a-SiO₂ (4.1 Si-CH₃/nm²), reaction MoCl5 → MoCl4* + Cl* (opening one of the surface's Si-O bonds), in-plane cell area 1.45 nm², pressure of the gas 10 Pa / transition-state theory on rev-vdW-DF2//r2SCAN+rVV10 (remark: this method missed its lab check on sticking probabilities; may include the release of crowding strain; one patch of a glass that a learned potential made; the slab may have a lower form; with estimated vibrations) / decadic logarithm of the rate coefficient in s⁻¹ for reaction out of the adsorbed state at 250 °C: -5.6